Task: estimate the harmonic transition-state theory on RPBE//rev-vdW-DF2 result for CH2C(O)CHCCHCH* → CH2C(O)CHCCHC* + H* on Rh(111).
Answer: log10 k_fwd (s⁻¹) at 200 °C 7.9, log10 k_fwd (s⁻¹) at 300 °C 8.8, log10 k_fwd (s⁻¹) at 400 °C 9.5 and log₁₀(k_−1/s⁻¹), reverse step, per site with θ = 1 for each reacting adsorbate, T = 300 °C 8.7

Q: What does harmonic transition-state theory on RPBE//rev-vdW-DF2 give for the reaction MoO2I2* + BH2* → MoO2I* + BH2I* on Mo(321) (remark: only an estimate, as no saddle converged)?
A: The log10 of the forward rate constant in s⁻¹ at 200 °C, per site at unit coverages is -2.7, the log10 of the forward rate constant in s⁻¹ at 300 °C, per site at unit coverages is -0.2, the log10 of the forward rate constant in s⁻¹ at 400 °C, per site at unit coverages is 1.6 and the log₁₀(k_−1/s⁻¹), reverse step, per site with θ = 1 for each reacting adsorbate, T = 300 °C is 10.9.

Q: What does harmonic transition-state theory on r2SCAN+rVV10//rev-vdW-DF2 give for the decomposition of surface-bound Ta(CO)3 to surface-bound Ta(CO)2 and CO on silicon-terminated TaSi2(10-12) (remark: the same calculation in rev-vdW-DF2 missed its lab check on barriers)?
A: The log10 k_fwd (s⁻¹) at 200 °C is 8.1, the log10 k_fwd (s⁻¹) at 300 °C is 8.8, the log10 k_fwd (s⁻¹) at 400 °C is 9.4 and the log₁₀(k_−1/s⁻¹), reverse step, per site with θ = 1 for each reacting adsorbate, T = 300 °C is 8.6.

Task: estimate the harmonic transition-state theory on rev-vdW-DF2 result for CH3Cl(ads) → CH3(ads) + Cl(ads) on NiSi(010) (Ni/Si termination, b < a < c) (remark: this method missed its lab check on barriers).
Answer: log10 k_fwd (s⁻¹) at 200 °C 6.9, log10 k_fwd (s⁻¹) at 300 °C 8.1, log10 k_fwd (s⁻¹) at 400 °C 9.0, log₁₀(k_−1/s⁻¹), reverse step, per site with θ = 1 for each reacting adsorbate, T = 300 °C -9.1 and log₁₀ of the surface reaction probability per collision from the gas phase at 300 °C -3.8

Q: What does harmonic transition-state theory on rev-vdW-DF2 give for the reaction SiN(CH3)2* + H* → HN(CH3)2* + Si* on Si-terminated hexagonal MoSi2(10-11) (remark: this method missed its lab check on barriers; the saddle is only one stage's, and another may be higher; DFT didn't follow the whole path)?
A: The log10 of the forward rate constant in s⁻¹ at 200 °C, per site at unit coverages is -1.9, the log10 of the forward rate constant in s⁻¹ at 300 °C, per site at unit coverages is 0.8, the log10 of the forward rate constant in s⁻¹ at 400 °C, per site at unit coverages is 2.6 and the log₁₀(k_−1/s⁻¹), reverse step, per site with θ = 1 for each reacting adsorbate, T = 300 °C is 5.0.

Task: estimate the harmonic transition-state theory on rev-vdW-DF2 result for the reaction BH2N(CH3)2* → BHN(CH3)2* + H* on W(110) (remark: this method missed its lab check on barriers).
Answer: log10 k_fwd (s⁻¹) at 200 °C 9.9, log10 k_fwd (s⁻¹) at 300 °C 10.6, log10 k_fwd (s⁻¹) at 400 °C 11.1, log₁₀(k_−1/s⁻¹), reverse step, per site with θ = 1 for each reacting adsorbate, T = 300 °C 9.0 and log₁₀ of the surface reaction probability per collision from the gas phase at 300 °C 0.0

Task: estimate the harmonic transition-state theory on rev-vdW-DF2 result for the reaction SiF3CH3* → CH3* + SiF3* on Ru(0001) (remark: this method missed its lab check on barriers).
Answer: log10 k_fwd (s⁻¹) at 200 °C 3.3, log10 k_fwd (s⁻¹) at 300 °C 4.6, log10 k_fwd (s⁻¹) at 400 °C 5.6, log₁₀(k_−1/s⁻¹), reverse step, per site with θ = 1 for each reacting adsorbate, T = 300 °C -1.9 and log₁₀ of the surface reaction probability per collision from the gas phase at 300 °C -8.4

Task: estimate the harmonic transition-state theory on rev-vdW-DF2 result for SiICH2CHCH2* dissociation to SiCH2CHCH2* + I* on Ni-terminated δ-Ni2Si(100) (cell axes ordered b < a < c) (remark: this method missed its lab check on barriers).
Answer: log10 k_fwd (s⁻¹) at 200 °C 11.7, log10 k_fwd (s⁻¹) at 300 °C 11.9, log10 k_fwd (s⁻¹) at 400 °C 11.9 and log₁₀(k_−1/s⁻¹), reverse step, per site with θ = 1 for each reacting adsorbate, T = 300 °C 6.9